Computed values

Calculations on an isolated Zr adatom on single-layer MoSe2 with r2SCAN+rVV10 yield a distance to the nearest Se atom (at the easiest hop's saddle) of 2.68 Å, a height above the clean surface's outermost atom (at the easiest hop's saddle) of 2.09 Å, a Bader charge (at the easiest hop's saddle) of 0.76 e and a magnitude of its Hirshfeld spin moment (at the easiest hop's saddle) of 2.66 μB.